First-principles data

According to r2SCAN meta-GGA, Mg2IrO4 [No. 139] has a ρ of 6.99 g cm⁻³, a signed distance to the hull of all other phases (positive above) of 214 meV per atom, a cohesion energy of 5.02 eV/atom and a N(EF) of 0.33 per eV per atom.

At the r2SCAN meta-GGA level, the SrCuN(101) surface [No. 131] shows a surface energy σ of 1.0 J m-2.